Relaxed structures from a DFT study of the etch step (*Cl)2(*O)2(*OH)3YCl → the surface without it + YCl3(g) (YCl3 leaving; once the site has reacted with 3 HCl) on bare bixbyite Y2O3(111)

They can include metastable forms, forms that only their symmetry keeps from distorting, and reference structures, such as a clean host or a free molecule. Many lattices were held, and may come from another functional. Learned potentials proposed many of the starting structures, and made any amorphous part.

A slab (3 Cl, 3 H, 72 O and 48 Y atoms), relaxed in r2SCAN+rVV10 with the first 40 atoms held:
126
Lattice="14.9658 0 0 -7.4829 12.9608 0 0 0 25" pbc="T T F"
O -0.028 6.558 6
O -1.793 9.699 6
O 1.81 9.658 6.001
O 3.585 6.307 6.317
O -3.818 6.697 6.316
O 0.222 12.912 6.317
O 9.199 3.11 6.449
O 7.665 6.412 6.45
O 10.955 0.029 6.457
O 5.573 3.434 6.451
O 2.027 3.454 6.459
O 9.457 9.473 6.458
Y -0.003 8.639 6.75
Y 7.278 2.026 6.811
Y 9.565 5.29 6.811
Y 5.596 5.64 6.811
Y -1.866 5.791 6.893
Y 3.394 8.45 6.894
Y -1.538 11.675 6.894
Y 11.103 2.109 7.04
Y 3.754 2.286 7.041
Y 1.62 5.534 7.039
Y 7.582 8.562 7.041
Y -3.504 8.785 7.039
Y 1.873 11.597 7.039
Y 0.318 2.337 7.259
Y -5.621 11.512 7.259
Y 5.294 12.068 7.259
O 1.976 0.774 7.368
O 13.301 1.325 7.368
O 7.161 10.857 7.368
O 5.379 0.816 7.641
O 11.563 4.25 7.64
O 5.496 7.889 7.642
O -0.355 4.382 7.806
O 3.86 10.463 7.806
O -3.515 11.071 7.805
O -1.696 7.598 8.076
O 1.743 7.694 8.076
O -0.058 10.624 8.076
O 7.553 2.279 8.976
O 5.679 5.275 8.975
O 9.208 5.407 8.972
O 11.001 1.899 9.214
O 3.629 2.483 9.213
O 7.808 8.589 9.228
O 0.297 2.106 9.446
O 2.009 5.13 9.364
O -4.054 8.655 9.358
O 2.038 12.126 9.358
O 5.501 12.138 9.439
O -5.819 11.654 9.458
Y 2.145 0.895 9.832
Y 5.595 1.332 9.82
Y 11.016 4.155 9.802
Y 5.84 7.43 9.815
Y 7.166 10.678 9.815
Y 13.129 1.391 9.905
Y 0.004 4.317 10.026
Y 7.486 4.309 10.006
Y -3.736 10.796 10.017
Y 3.715 10.81 9.979
Y 3.953 4.476 10.22
Y 1.835 7.24 10.218
Y 9.388 7.294 10.227
Y -2.134 7.745 10.208
Y 0.291 10.928 10.204
Y 9.13 1.175 10.25
O -0.292 6.512 10.618
O 2.002 9.47 10.619
O -1.703 9.935 10.591
O -2.015 3.513 10.694
O 5.409 9.461 10.677
O -3.446 12.945 10.69
O 7.142 0.056 10.83
O 11.331 6.148 10.814
O 3.964 6.731 10.839
O 9.277 3.377 11.047
O 7.418 6.354 11.041
O 5.761 3.233 11.057
O 13.428 0.989 11.98
O 1.725 1.082 11.992
O 7.443 11.013 12.012
O -3.989 10.52 12.231
O 0.363 4.233 12.258
O 3.654 11.171 12.313
O 9.439 0.808 12.38
O 3.4 4.356 12.381
O 9.593 7.817 12.412
H 3.381 12.081 12.548
O 1.654 7.36 12.612
O 0.283 10.72 12.564
O -1.978 7.842 12.666
Y -0.314 6.291 12.82
Y -1.871 10.067 12.783
Y 2.069 9.515 12.851
Y 5.648 9.931 12.882
Y 7.443 0.042 13.025
Y -1.555 3.042 12.965
Y 11.213 6.311 12.99
Y -3.939 12.811 13.012
Y 0.109 0.135 13.139
Y 3.794 6.416 13.06
Y 9.023 9.921 13.134
Y 1.913 2.897 13.24
Y 9.309 2.925 13.193
Y 5.418 3.332 13.234
Y 7.697 6.566 13.209
O 5.772 5.52 13.517
O 7.27 2.202 13.604
O -2.015 5.161 13.592
O 9.38 5.168 13.563
O 7.222 8.664 13.634
O -1.962 12.101 13.575
O 3.836 1.929 13.736
O 4.046 8.59 13.658
O 11.383 2.803 14.03
O -5.71 11.896 14.007
O 0.083 2.073 14.096
H 11.494 3.549 14.637
O 5.335 10.644 15.044
Cl 1.78 10.115 15.563
Cl 2.969 6.393 15.688
H 6.035 10.804 15.688
Y 4.125 8.91 15.785
Cl 5.796 8.485 17.604

A slab (3 Cl, 3 H, 72 O and 48 Y atoms), relaxed in r2SCAN+rVV10 with the first 40 atoms held:
126
Lattice="14.9658 0 0 -7.4829 12.9608 0 0 0 25" pbc="T T F"
O -0.028 6.558 6
O -1.793 9.699 6
O 1.81 9.658 6.001
O 3.585 6.307 6.317
O -3.818 6.697 6.316
O 0.222 12.912 6.317
O 9.199 3.11 6.449
O 7.665 6.412 6.45
O 10.955 0.029 6.457
O 5.573 3.434 6.451
O 2.027 3.454 6.459
O 9.457 9.473 6.458
Y -0.003 8.639 6.75
Y 7.278 2.026 6.811
Y 9.565 5.29 6.811
Y 5.596 5.64 6.811
Y -1.866 5.791 6.893
Y 3.394 8.45 6.894
Y -1.538 11.675 6.894
Y 11.103 2.109 7.04
Y 3.754 2.286 7.041
Y 1.62 5.534 7.039
Y 7.582 8.562 7.041
Y -3.504 8.785 7.039
Y 1.873 11.597 7.039
Y 0.318 2.337 7.259
Y -5.621 11.512 7.259
Y 5.294 12.068 7.259
O 1.976 0.774 7.368
O 13.301 1.325 7.368
O 7.161 10.857 7.368
O 5.379 0.816 7.641
O 11.563 4.25 7.64
O 5.496 7.889 7.642
O -0.355 4.382 7.806
O 3.86 10.463 7.806
O -3.515 11.071 7.805
O -1.696 7.598 8.076
O 1.743 7.694 8.076
O -0.058 10.624 8.076
O 7.553 2.279 8.977
O 5.68 5.275 8.976
O 9.208 5.408 8.974
O 11.001 1.898 9.215
O 3.629 2.482 9.213
O 7.808 8.587 9.228
O 0.296 2.106 9.447
O 2.008 5.13 9.364
O -4.055 8.655 9.36
O 2.037 12.126 9.358
O 5.5 12.138 9.439
O -5.818 11.654 9.457
Y 2.145 0.894 9.833
Y 5.595 1.331 9.819
Y 11.015 4.154 9.802
Y 5.842 7.429 9.815
Y 7.167 10.678 9.81
Y 13.129 1.391 9.906
Y 0.004 4.317 10.027
Y 7.487 4.308 10.008
Y -3.736 10.795 10.017
Y 3.713 10.81 9.977
Y 3.953 4.475 10.217
Y 1.835 7.241 10.218
Y 9.387 7.293 10.231
Y -2.135 7.744 10.208
Y 0.291 10.927 10.205
Y 9.13 1.175 10.25
O -0.292 6.513 10.619
O 2.001 9.471 10.623
O -1.703 9.935 10.592
O -2.015 3.513 10.696
O 5.408 9.463 10.668
O -3.447 12.945 10.691
O 7.141 0.054 10.83
O 11.331 6.147 10.815
O 3.963 6.73 10.836
O 9.277 3.375 11.048
O 7.419 6.353 11.047
O 5.76 3.231 11.057
O 13.426 0.989 11.983
O 1.724 1.081 11.993
O 7.447 11.019 12.006
O -3.991 10.52 12.232
O 0.362 4.233 12.259
O 3.652 11.174 12.312
O 9.437 0.806 12.381
O 3.399 4.353 12.377
O 9.594 7.816 12.419
H 3.376 12.084 12.544
O 1.654 7.362 12.612
O 0.283 10.719 12.571
O -1.978 7.841 12.667
Y -0.314 6.291 12.821
Y -1.873 10.066 12.783
Y 2.07 9.516 12.856
Y 5.65 9.941 12.864
Y 7.441 0.041 13.024
Y -1.556 3.043 12.967
Y 11.212 6.308 12.992
Y -3.941 12.81 13.013
Y 0.108 0.135 13.14
Y 3.793 6.411 13.055
Y 9.02 9.92 13.134
Y 1.912 2.897 13.241
Y 9.308 2.924 13.194
Y 5.417 3.33 13.234
Y 7.693 6.566 13.218
O 5.769 5.518 13.518
O 7.268 2.199 13.605
O -2.014 5.161 13.597
O 9.379 5.166 13.564
O 4.056 8.588 13.646
O 7.215 8.668 13.614
O -1.964 12.1 13.577
O 3.834 1.928 13.739
O 11.382 2.804 14.033
O -5.713 11.894 14.01
O 0.083 2.073 14.098
H 11.494 3.554 14.634
O 5.362 10.651 15.036
Cl 1.833 10.115 15.575
H 6.099 10.762 15.647
Cl 2.955 6.394 15.675
Y 4.181 8.884 15.758
Cl 6.042 8.286 17.333

A slab (3 Cl, 3 H, 72 O and 48 Y atoms), relaxed in r2SCAN+rVV10 with the first 40 atoms held:
126
Lattice="14.9658 0 0 -7.4829 12.9608 0 0 0 25" pbc="T T F"
O -0.028 6.558 6
O -1.793 9.699 6
O 1.81 9.658 6.001
O 3.585 6.307 6.317
O -3.818 6.697 6.316
O 0.222 12.912 6.317
O 9.199 3.11 6.449
O 7.665 6.412 6.45
O 10.955 0.029 6.457
O 5.573 3.434 6.451
O 2.027 3.454 6.459
O 9.457 9.473 6.458
Y -0.003 8.639 6.75
Y 7.278 2.026 6.811
Y 9.565 5.29 6.811
Y 5.596 5.64 6.811
Y -1.866 5.791 6.893
Y 3.394 8.45 6.894
Y -1.538 11.675 6.894
Y 11.103 2.109 7.04
Y 3.754 2.286 7.041
Y 1.62 5.534 7.039
Y 7.582 8.562 7.041
Y -3.504 8.785 7.039
Y 1.873 11.597 7.039
Y 0.318 2.337 7.259
Y -5.621 11.512 7.259
Y 5.294 12.068 7.259
O 1.976 0.774 7.368
O 13.301 1.325 7.368
O 7.161 10.857 7.368
O 5.379 0.816 7.641
O 11.563 4.25 7.64
O 5.496 7.889 7.642
O -0.355 4.382 7.806
O 3.86 10.463 7.806
O -3.515 11.071 7.805
O -1.696 7.598 8.076
O 1.743 7.694 8.076
O -0.058 10.624 8.076
O 7.553 2.281 8.976
O 5.674 5.28 8.977
O 9.207 5.412 8.973
O 10.998 1.9 9.215
O 3.626 2.481 9.215
O 7.803 8.582 9.227
O 0.298 2.115 9.442
O 2.011 5.137 9.361
O -4.054 8.651 9.359
O 2.041 12.12 9.366
O 5.494 12.132 9.444
O -5.818 11.65 9.452
Y 5.587 1.331 9.813
Y 11.018 4.155 9.802
Y 5.848 7.442 9.814
Y 7.17 10.674 9.83
Y 2.13 0.886 9.859
Y 13.138 1.391 9.909
Y 0.001 4.313 10.024
Y 7.487 4.309 10.002
Y -3.744 10.795 10.02
Y 3.724 10.807 9.986
Y 9.132 1.177 10.248
Y 3.953 4.464 10.201
Y 1.827 7.237 10.207
Y 9.388 7.298 10.232
Y -2.135 7.748 10.209
Y 0.287 10.933 10.2
O -0.283 6.522 10.623
O 1.992 9.463 10.629
O -1.699 9.935 10.594
O -2.015 3.523 10.686
O 5.401 9.456 10.725
O -3.44 12.937 10.679
O 7.137 0.056 10.818
O 11.331 6.151 10.817
O 3.966 6.74 10.839
O 9.274 3.381 11.047
O 7.409 6.351 11.046
O 5.759 3.236 11.057
O 13.46 1.007 11.966
O 1.729 1.064 12
O 7.496 10.957 11.979
O -3.987 10.506 12.231
O 0.366 4.235 12.252
O 3.63 11.127 12.337
O 9.421 0.814 12.382
O 3.404 4.366 12.37
O 9.585 7.81 12.422
O 1.682 7.355 12.643
O 0.29 10.735 12.578
H 3.424 12.048 12.591
O -1.972 7.842 12.67
Y -0.312 6.283 12.821
Y 2.044 9.527 12.837
Y -1.882 10.071 12.786
Y 7.414 0.064 13.007
Y -1.543 3.026 12.965
Y 11.216 6.309 12.992
Y 3.807 6.398 12.999
Y 5.681 9.969 12.953
Y -3.959 12.817 13.005
Y 1.895 2.86 13.221
Y 9.309 2.928 13.192
Y 5.409 3.336 13.235
Y 7.703 6.57 13.206
Y 9.024 9.929 13.166
Y 0.012 0.057 13.273
O 7.263 2.216 13.611
O -2.009 5.163 13.594
O 9.381 5.17 13.578
O 5.757 5.539 13.555
O -1.965 12.101 13.579
O 3.843 1.939 13.743
O 7.209 8.645 13.685
O 4 8.619 13.897
O 11.382 2.809 14.022
O -5.665 11.895 14.018
O 0.079 2.081 14.118
O 6.029 11.631 14.371
H 11.501 3.559 14.621
H 5.975 11.533 15.326
Cl 1.398 9.713 15.615
Cl 2.882 5.962 15.674
Y 3.623 8.451 15.91
Cl 5.374 9.564 17.271

A slab (3 H, 72 O and 47 Y atoms), relaxed in r2SCAN+rVV10 with the first 40 atoms held:
122
Lattice="14.9658 0 0 -7.4829 12.9608 0 0 0 25" pbc="T T F"
O -0.028 6.558 6
O -1.793 9.699 6
O 1.81 9.658 6.001
O 3.585 6.307 6.317
O -3.818 6.697 6.316
O 0.222 12.912 6.317
O 9.199 3.11 6.449
O 7.665 6.412 6.45
O 10.955 0.029 6.457
O 5.573 3.434 6.451
O 2.027 3.454 6.459
O 9.457 9.473 6.458
Y -0.003 8.639 6.75
Y 7.278 2.026 6.811
Y 9.565 5.29 6.811
Y 5.596 5.64 6.811
Y -1.866 5.791 6.893
Y 3.394 8.45 6.894
Y -1.538 11.675 6.894
Y 11.103 2.109 7.04
Y 3.754 2.286 7.041
Y 1.62 5.534 7.039
Y 7.582 8.562 7.041
Y -3.504 8.785 7.039
Y 1.873 11.597 7.039
Y 0.318 2.337 7.259
Y -5.621 11.512 7.259
Y 5.294 12.068 7.259
O 1.976 0.774 7.368
O 13.301 1.325 7.368
O 7.161 10.857 7.368
O 5.379 0.816 7.641
O 11.563 4.25 7.64
O 5.496 7.889 7.642
O -0.355 4.382 7.806
O 3.86 10.463 7.806
O -3.515 11.071 7.805
O -1.696 7.598 8.076
O 1.743 7.694 8.076
O -0.058 10.624 8.076
O 7.551 2.279 8.979
O 5.668 5.28 8.98
O 9.2 5.412 8.973
O 10.991 1.899 9.213
O 3.629 2.485 9.217
O 7.806 8.58 9.226
O 0.299 2.113 9.439
O 2.006 5.128 9.362
O -4.054 8.652 9.358
O -5.809 11.649 9.447
O 2.039 12.115 9.368
O 5.496 12.138 9.44
Y 2.136 0.882 9.843
Y 5.587 1.333 9.813
Y 11.01 4.155 9.8
Y 5.845 7.454 9.813
Y 7.171 10.676 9.842
Y 13.133 1.392 9.902
Y -0.009 4.304 10.016
Y 7.478 4.315 10.003
Y -3.742 10.798 10.018
Y 3.739 10.807 9.989
Y 9.131 1.175 10.249
Y 3.948 4.47 10.228
Y 1.819 7.216 10.199
Y 9.38 7.299 10.232
Y -2.145 7.751 10.204
Y 0.3 10.923 10.205
O -0.294 6.519 10.607
O 1.995 9.438 10.633
O -1.684 9.936 10.599
O -2.024 3.526 10.68
O 5.413 9.469 10.705
O -3.433 12.937 10.675
O 7.139 0.042 10.821
O 11.328 6.149 10.815
O 3.958 6.741 10.829
O 5.754 3.238 11.063
O 9.268 3.383 11.05
O 7.397 6.353 11.058
O 13.462 1.024 11.956
O 1.734 1.056 11.979
O 7.51 10.97 11.98
O 0.342 4.223 12.24
O -3.976 10.511 12.225
O 3.598 11.202 12.297
O 9.421 0.82 12.388
O 3.397 4.396 12.406
O 9.585 7.808 12.413
H 3.339 12.124 12.5
O 1.641 7.299 12.712
O -1.988 7.843 12.673
O 0.315 10.72 12.669
Y -0.346 6.267 12.793
Y 2.126 9.479 12.808
Y -1.878 10.072 12.783
Y 7.41 0.064 13.004
Y -1.552 3.018 12.962
Y 11.199 6.312 12.988
Y 3.861 6.519 12.998
Y 5.632 9.956 12.989
Y -3.959 12.816 13.004
Y 0.018 0.047 13.244
Y 1.891 2.852 13.176
Y 9.294 2.937 13.193
Y 5.395 3.35 13.236
Y 7.691 6.588 13.224
Y 9.022 9.93 13.153
O 3.999 8.628 13.546
O 7.255 2.216 13.619
O -2.033 5.155 13.613
O 9.371 5.177 13.595
O 5.754 5.534 13.606
O -1.966 12.101 13.591
O 7.241 8.665 13.698
O 3.831 1.943 13.751
O 11.37 2.804 14.036
O -5.66 11.898 14.016
O 0.082 2.079 14.106
O 5.984 11.694 14.336
H 11.499 3.596 14.577
H 5.399 12.059 15.004

A slab (3 H, 72 O and 47 Y atoms), relaxed in r2SCAN+rVV10 with the first 40 atoms held:
122
Lattice="14.9658 0 0 -7.4829 12.9608 0 0 0 25" pbc="T T F"
O -0.028 6.558 6
O -1.793 9.699 6
O 1.81 9.658 6.001
O 3.585 6.307 6.317
O -3.818 6.697 6.316
O 0.222 12.912 6.317
O 9.199 3.11 6.449
O 7.665 6.412 6.45
O 10.955 0.029 6.457
O 5.573 3.434 6.451
O 2.027 3.454 6.459
O 9.457 9.473 6.458
Y -0.003 8.639 6.75
Y 7.278 2.026 6.811
Y 9.565 5.29 6.811
Y 5.596 5.64 6.811
Y -1.866 5.791 6.893
Y 3.394 8.45 6.894
Y -1.538 11.675 6.894
Y 11.103 2.109 7.04
Y 3.754 2.286 7.041
Y 1.62 5.534 7.039
Y 7.582 8.562 7.041
Y -3.504 8.785 7.039
Y 1.873 11.597 7.039
Y 0.318 2.337 7.259
Y -5.621 11.512 7.259
Y 5.294 12.068 7.259
O 1.976 0.774 7.368
O 13.301 1.325 7.368
O 7.161 10.857 7.368
O 5.379 0.816 7.641
O 11.563 4.25 7.64
O 5.496 7.889 7.642
O -0.355 4.382 7.806
O 3.86 10.463 7.806
O -3.515 11.071 7.805
O -1.696 7.598 8.076
O 1.743 7.694 8.076
O -0.058 10.624 8.076
O 7.564 2.273 8.979
O 5.678 5.269 8.978
O 9.203 5.396 8.983
O 10.979 1.905 9.216
O 3.633 2.481 9.219
O 7.819 8.572 9.218
O 0.302 2.114 9.441
O 2.008 5.128 9.361
O -4.051 8.648 9.359
O -5.803 11.65 9.445
O 2.017 12.149 9.367
O 5.505 12.154 9.439
Y 2.133 0.88 9.842
Y 5.577 1.333 9.816
Y 11.017 4.158 9.801
Y 5.845 7.461 9.807
Y 7.162 10.677 9.832
Y 13.14 1.393 9.902
Y -0.001 4.312 10.012
Y 7.471 4.326 10.009
Y -3.75 10.794 10.018
Y 3.734 10.833 10.064
Y 9.111 1.189 10.189
Y 3.944 4.478 10.225
Y 1.823 7.234 10.209
Y 9.379 7.3 10.233
Y -2.14 7.752 10.199
Y 0.3 10.922 10.207
O -0.298 6.52 10.605
O 1.947 9.444 10.602
O -1.69 9.939 10.603
O -2.022 3.537 10.672
O 5.438 9.461 10.662
O -3.426 12.935 10.678
O 11.326 6.15 10.824
O 3.964 6.737 10.825
O 7.164 0.081 10.865
O 5.761 3.234 11.056
O 9.269 3.342 11.08
O 7.402 6.346 11.059
O 1.734 1.055 11.978
O 13.444 1.051 11.962
O 7.495 10.998 11.964
O 0.35 4.23 12.239
O -3.984 10.516 12.23
O 3.602 11.082 12.251
O 3.413 4.376 12.4
O 9.579 7.815 12.41
H 10.262 0.066 12.534
O 9.546 0.733 12.458
O 1.657 7.291 12.677
O -1.991 7.846 12.673
O 0.292 10.747 12.674
Y -0.324 6.281 12.788
Y 2.187 9.554 12.8
Y -1.889 10.061 12.781
Y 7.339 0.025 13.037
Y -1.541 3.039 12.956
Y 11.213 6.344 12.992
Y 3.848 6.529 13.002
Y 5.544 10.007 12.95
Y -3.991 12.807 13.004
Y 8.981 9.936 13.138
Y -0.007 0.05 13.248
Y 1.896 2.85 13.174
Y 9.295 3.047 13.23
Y 5.392 3.351 13.22
Y 7.663 6.627 13.226
O 7.306 2.197 13.559
O -2.034 5.167 13.609
O 9.365 5.198 13.62
O 5.762 5.517 13.602
O 4.006 8.59 13.595
O -1.988 12.101 13.612
O 3.843 1.932 13.747
O 7.216 8.687 13.671
O 11.359 2.793 14.033
O -5.689 11.899 14.017
O 0.082 2.095 14.1
O 5.912 11.757 14.312
H 11.519 3.559 14.606
H 5.131 12.238 14.602

A slab (3 H, 72 O and 47 Y atoms), relaxed in r2SCAN+rVV10 with the first 40 atoms held:
122
Lattice="14.9658 0 0 -7.4829 12.9608 0 0 0 25" pbc="T T F"
O -0.028 6.558 6
O -1.793 9.699 6
O 1.81 9.658 6.001
O 3.585 6.307 6.317
O -3.818 6.697 6.316
O 0.222 12.912 6.317
O 9.199 3.11 6.449
O 7.666 6.412 6.45
O 10.955 0.029 6.457
O 5.573 3.434 6.451
O 2.027 3.454 6.459
O 9.456 9.473 6.458
Y 7.278 2.026 6.811
Y 9.565 5.29 6.811
Y 5.596 5.64 6.811
Y -0.003 8.638 6.75
Y -1.866 5.791 6.893
Y 3.394 8.45 6.894
Y -1.538 11.675 6.894
Y 11.103 2.109 7.04
Y 3.754 2.286 7.041
Y 1.62 5.534 7.039
Y 7.582 8.562 7.041
Y -3.504 8.785 7.039
Y 1.874 11.597 7.039
Y 0.318 2.337 7.259
Y -5.621 11.512 7.259
Y 5.294 12.068 7.259
O 1.976 0.774 7.368
O 13.301 1.325 7.368
O 7.161 10.858 7.368
O 5.379 0.816 7.641
O 11.563 4.25 7.64
O 5.496 7.889 7.642
O -0.355 4.382 7.806
O 3.86 10.464 7.806
O -3.515 11.072 7.805
O -1.696 7.598 8.076
O 1.743 7.694 8.076
O -0.058 10.624 8.076
O 7.553 2.277 8.979
O 5.668 5.282 8.98
O 9.202 5.411 8.975
O 10.99 1.9 9.217
O 3.629 2.486 9.217
O 7.806 8.581 9.226
O 0.302 2.112 9.439
O 2.011 5.13 9.359
O -4.054 8.651 9.358
O -5.809 11.648 9.447
O 2.037 12.114 9.369
O 5.494 12.138 9.439
Y 2.136 0.881 9.843
Y 5.588 1.333 9.813
Y 11.013 4.152 9.806
Y 5.845 7.455 9.813
Y 7.169 10.678 9.84
Y 13.136 1.393 9.907
Y -0.005 4.303 10.014
Y 7.478 4.313 9.998
Y -3.742 10.798 10.019
Y 3.737 10.805 9.987
Y 3.95 4.471 10.226
Y 1.82 7.217 10.197
Y 9.38 7.299 10.235
Y -2.147 7.749 10.203
Y 0.298 10.922 10.206
Y 9.131 1.172 10.255
O -0.293 6.523 10.606
O 1.992 9.437 10.633
O -1.686 9.933 10.601
O -2.014 3.528 10.671
O 5.412 9.471 10.706
O -3.432 12.936 10.675
O 7.136 0.041 10.823
O 11.325 6.151 10.821
O 3.959 6.743 10.829
O 5.756 3.24 11.06
O 9.259 3.382 11.053
O 7.397 6.353 11.059
O 13.466 1.016 11.959
O 1.738 1.056 11.98
O 7.505 10.979 11.977
O 0.364 4.232 12.234
O -3.98 10.512 12.225
O 3.591 11.202 12.294
O 9.423 0.786 12.392
O 3.408 4.398 12.405
O 9.579 7.812 12.416
H 3.28 12.112 12.478
O 1.645 7.297 12.711
O -1.988 7.843 12.685
O 0.313 10.716 12.67
Y -0.343 6.267 12.786
Y 2.124 9.477 12.808
Y -1.88 10.071 12.785
Y 7.409 0.063 13.007
Y -1.544 3.036 12.972
Y 11.203 6.319 12.997
Y 3.863 6.523 12.998
Y 5.627 9.966 12.988
Y -3.957 12.815 13.004
Y 0.023 0.055 13.246
Y 1.899 2.854 13.173
Y 9.281 2.975 13.197
Y 5.395 3.354 13.232
Y 7.688 6.595 13.222
Y 9.014 9.937 13.152
H 11.331 1.485 13.47
O 4 8.632 13.548
O 7.258 2.217 13.609
O -2.043 5.136 13.563
O 9.373 5.178 13.596
O 5.757 5.537 13.61
O -1.967 12.098 13.596
O 3.838 1.943 13.748
O 7.232 8.669 13.695
O 11.368 2.414 13.752
O -5.658 11.9 14.021
O 0.095 2.086 14.109
O 6.01 11.686 14.357
H 5.723 11.827 15.261

A slab (3 H, 72 O and 47 Y atoms), relaxed in r2SCAN+rVV10 with the first 40 atoms held:
122
Lattice="14.9658 0 0 -7.4829 12.9608 0 0 0 25" pbc="T T F"
O -0.028 6.558 6
O -1.793 9.699 6
O 1.81 9.658 6.001
O 3.585 6.307 6.317
O -3.818 6.697 6.316
O 0.222 12.912 6.317
O 9.199 3.11 6.449
O 7.665 6.412 6.45
O 10.955 0.029 6.457
O 5.573 3.434 6.451
O 2.027 3.454 6.459
O 9.457 9.473 6.458
Y -0.003 8.639 6.75
Y 7.278 2.026 6.811
Y 9.565 5.29 6.811
Y 5.596 5.64 6.811
Y -1.866 5.791 6.893
Y 3.394 8.45 6.894
Y -1.538 11.675 6.894
Y 11.103 2.109 7.04
Y 3.754 2.286 7.041
Y 1.62 5.534 7.039
Y 7.582 8.562 7.041
Y -3.504 8.785 7.039
Y 1.873 11.597 7.039
Y 0.318 2.337 7.259
Y -5.621 11.512 7.259
Y 5.294 12.068 7.259
O 1.976 0.774 7.368
O 13.301 1.325 7.368
O 7.161 10.857 7.368
O 5.379 0.816 7.641
O 11.563 4.25 7.64
O 5.496 7.889 7.642
O -0.355 4.382 7.806
O 3.86 10.463 7.806
O -3.515 11.071 7.805
O -1.696 7.598 8.076
O 1.743 7.694 8.076
O -0.058 10.624 8.076
O 7.551 2.279 8.98
O 5.667 5.28 8.98
O 9.2 5.412 8.974
O 10.991 1.9 9.214
O 3.629 2.485 9.217
O 7.806 8.579 9.225
O 0.298 2.113 9.44
O 2.006 5.129 9.363
O -4.054 8.652 9.359
O -5.809 11.649 9.447
O 2.038 12.115 9.369
O 5.496 12.138 9.439
Y 2.135 0.882 9.843
Y 5.587 1.333 9.813
Y 11.009 4.155 9.801
Y 5.845 7.453 9.813
Y 7.17 10.675 9.84
Y 13.133 1.391 9.903
Y -0.009 4.304 10.016
Y 7.479 4.314 10.003
Y -3.743 10.798 10.018
Y 3.74 10.807 9.989
Y 9.13 1.175 10.249
Y 3.948 4.47 10.228
Y 1.819 7.217 10.198
Y 9.38 7.299 10.232
Y -2.145 7.751 10.204
Y 0.3 10.924 10.206
O -0.294 6.519 10.607
O 1.996 9.44 10.634
O -1.685 9.936 10.599
O -2.024 3.524 10.682
O 5.414 9.468 10.704
O -3.434 12.938 10.676
O 7.138 0.041 10.822
O 11.328 6.149 10.816
O 3.957 6.741 10.829
O 9.267 3.385 11.05
O 5.754 3.239 11.064
O 7.397 6.353 11.057
O 13.457 1.019 11.959
O 1.732 1.056 11.98
O 7.505 10.974 11.976
O 0.341 4.223 12.24
O -3.98 10.512 12.225
O 3.61 11.201 12.296
O 9.416 0.824 12.387
O 3.396 4.397 12.406
O 9.584 7.81 12.413
H 3.366 12.122 12.513
O 1.641 7.301 12.713
O -1.988 7.843 12.673
O 0.316 10.72 12.67
Y -0.345 6.268 12.793
Y 2.128 9.482 12.809
Y -1.879 10.072 12.782
Y 7.41 0.065 13.006
Y -1.555 3.017 12.963
Y 11.199 6.313 12.989
Y 3.859 6.519 12.998
Y 5.633 9.955 12.99
Y -3.959 12.816 13.004
Y 0.016 0.049 13.244
Y 1.89 2.852 13.176
Y 9.293 2.938 13.193
Y 5.394 3.351 13.237
Y 7.69 6.586 13.223
Y 9.016 9.934 13.153
O 4.001 8.628 13.549
O 7.253 2.217 13.622
O -2.032 5.156 13.613
O 9.372 5.178 13.597
O 5.753 5.535 13.608
O -1.967 12.102 13.591
O 7.24 8.662 13.698
O 3.829 1.945 13.751
O 11.367 2.805 14.033
O -5.659 11.9 14.018
O 0.081 2.079 14.107
O 6.032 11.664 14.365
H 11.493 3.594 14.58
H 5.729 11.826 15.26
